Computed values

Within PBEsol, Pb2FeSbO6 (Fm-3m, #225) (remark: not the ground state) is found to have an atomic volume of 12.7 Å³ per atom.

Within r2SCAN, Pt3AgCu4 (Pmm2) is found to have a density of states N(E) averaged over approximately EF ± 0.2 eV of 0.451 states/eV per atom.